First-principles data

1. N8Zr7 in P-1, No. 2, element: N, hole: whole: r2SCAN, with a whole hole N K-edge energy at the first inflection point (full core hole) 397.2 eV, position of the lowest-energy peak in the nitrogen K-edge X-ray absorption spectrum calculated with a full 1s core hole 399.7 eV, N K-edge XANES first-peak cross section (full core hole) 1.270 Mb, photon energy of the most intense N 1s NEXAFS resonance with a full core hole 403.3 eV
2. ordered Hf0.5Ti0.5N in R-3m, No. 166, element: N, hole: whole: r2SCAN, with a whole hole N K-edge energy at the first inflection point (full core hole) 397.7 eV, position of the lowest-energy peak in the nitrogen K-edge X-ray absorption spectrum calculated with a full 1s core hole 398.9 eV, N K-edge XANES first-peak cross section (full core hole) 1.284 Mb, photon energy of the most intense N 1s NEXAFS resonance with a full core hole 400.5 eV
3. HfTa3N6 in P21/m, element: N, hole: whole: r2SCAN, with a whole hole N K-edge energy at the first inflection point (full core hole) 396.8 eV, position of the lowest-energy peak in the nitrogen K-edge X-ray absorption spectrum calculated with a full 1s core hole 398.8 eV, N K-edge XANES first-peak cross section (full core hole) 1.044 Mb, photon energy of the most intense N 1s NEXAFS resonance with a full core hole 403.7 eV
4. AlHf2N MAX phase, element: N, hole: whole: r2SCAN, with a whole hole N K-edge energy at the first inflection point (full core hole) 398.3 eV, position of the lowest-energy peak in the nitrogen K-edge X-ray absorption spectrum calculated with a full 1s core hole 398.9 eV, N K-edge XANES first-peak cross section (full core hole) 1.595 Mb, photon energy of the most intense N 1s NEXAFS resonance with a full core hole 398.9 eV
5. Ca3GaN3 in P63/m, No. 176, element: N, hole: whole: r2SCAN, with a whole hole N K-edge energy at the first inflection point (full core hole) 396.2 eV, position of the lowest-energy peak in the nitrogen K-edge X-ray absorption spectrum calculated with a full 1s core hole 397.0 eV, N K-edge XANES first-peak cross section (full core hole) 0.960 Mb, photon energy of the most intense N 1s NEXAFS resonance with a full core hole 400.8 eV